DFT results

formula; space group; functional; result
CaAg3Ga2; P6/mmm; r²SCAN; volume per atom 20 Å³/atom
MgB; R3̄m, #166; r²SCAN+rVV10; "plasma frequency ω_p along a 6.15 eV; intraband plasma frequency for b-axis polarisation 6.15 eV; Drude plasma frequency for E ∥ c 5.00 eV; largest principal value of the plasma frequency tensor 6.15 eV"
InSbTe₃; R3m, #160; r²SCAN+rVV10; "ρ 6.40 g/cm3; cohesive energy 2.85 eV per atom"
CdMgTeSe; R3m, #160; phonons at Γ and the response to a field (r²SCAN+rVV10); "static dielectric constant used in AMSET 8.5; effective energy of the polar optical phonons 28 meV"